Crystal, Symmetry, Case, Functional, Remark, γ_surf [J m⁻²]
rock-salt cerium monoxide (001) surface, -, 14.8 Å thick film, r²SCAN+D3(BJ), doubtful: it includes the strain energy of another functional's geometry, 1.47
Sn2InY2 (100) surface, "P4/mbm, tetragonal", 3.9 Å thick film, DFT-LDA, doubtful: it includes the strain energy of another functional's geometry, 1.06
MgTa4Rh5, P4/mmm, "(101) surface, 11.4 Å film", r²SCAN+SOC, doubtful: it includes the strain energy of another functional's geometry, 2.49
BiSrCs (100) surface, "P4/nmm, tetragonal", 11.4 Å thick film, SCAN+rVV10, doubtful: it includes the strain energy of another functional's geometry, 0.41
NiScC2 (100) surface, "P4/nmm, tetragonal", 6.7 Å thick film, r2SCAN meta-GGA, -, 2.22
RhFe2Cr (100) surface, "I4/mmm, tetragonal", 7.2 Å thick film, GGA-PBEsol, doubtful, 2.82
Mo8W2Ta (001) surface, "C2/m, monoclinic", 17.8 Å thick film, GGA-PBEsol, -, 3.61
Ca2Hf3O8, C2/m, "(110) surface, 5.5 Å film", DFT-LDA, doubtful: it includes the strain energy of another functional's geometry, 1.38
PtCa2O4 (100) surface, "Pbam, orthorhombic", 5.7 Å thick film, r2SCAN meta-GGA, -, 1.97
AgTaS2 (10-10) surface, "P63/mmc, hexagonal", 14.2 Å thick film, r²SCAN+D3(BJ)-ATM, doubtful: it includes the strain energy of another functional's geometry, 1.23
Ag2SiSe3 (010) surface, "P21/c, monoclinic", 6.9 Å thick film, r²SCAN+rVV10, doubtful: it includes the strain energy of another functional's geometry, 0.38
ZrRb2Br6 (111) surface, "Fm-3m, cubic", 12.3 Å thick film, HSE06 hybrid DFT, -, 0.04
lanthanum dititanate (110) surface, "C2/m, monoclinic", 5.8 Å thick film, r²SCAN+rVV10, -, 1.03
RhCaSi (100) surface, "P4/nmm, tetragonal", 14.3 Å thick film, DFT-LDA, doubtful: it includes the strain energy of another functional's geometry, 1.39
Mg2BaP2O8 (10-11) surface, "P-3, trigonal", 4.0 Å thick film, SevenNet-0 (machine-learned potential), -, 0.48
In3P2Sb, Cmc21, "(110) surface, 12.7 Å film", DFT-LDA, doubtful: it includes the strain energy of another functional's geometry, 0.55
Pd5NiGeSi2, Amm2, "(010) surface, 5.6 Å film", HSE03, doubtful: it includes the strain energy of another functional's geometry, 1.44
InPdRhY (110) surface, "F-43m, cubic", 4.7 Å thick film, HISS, doubtful: it includes the strain energy of another functional's geometry, 1.03
SrH4N2 (110) surface, "I41/amd, tetragonal", 7.7 Å thick film, r2SCAN meta-GGA, -, 0.37
Sn2Pd2La (010) surface, "C2/m, monoclinic", 3.4 Å thick film, r²SCAN+SOC, doubtful: it includes the strain energy of another functional's geometry, 1.30
SnAg2Ca (001) surface, "Pmmn, orthorhombic", 10.6 Å thick film, PET-OMat-S (machine-learned potential), -, 0.50
Ag2Te3, Immm, "(010) surface, 13.0 Å film", MS-PBEl, doubtful: it includes the strain energy of another functional's geometry, 0.35
RuTa4 (110) surface, "I4/m, tetragonal", 10.2 Å thick film, r2SCAN meta-GGA, -, 3.35
BiZr2O2 (101) surface, "I4/mmm, tetragonal", 7.1 Å thick film, GGA-PBEsol, -, 1.17